Simulation summary

Q: What does DFT-r2SCAN give for Mg3BiPAs2 [P-6m2, hexagonal] (external pressure of 1 GPa)?
A: The computed bandgap is 0.00 eV.

Task: estimate the DFT-PBE result for aktashite (Cu6Hg3As4S12) (uniaxial [0001] strain of +1%) (remark: doubtful: the gap is so narrow that the bands may be inverted).
Answer: hole conductivity effective mass (directional harmonic mean) 0.205 m_e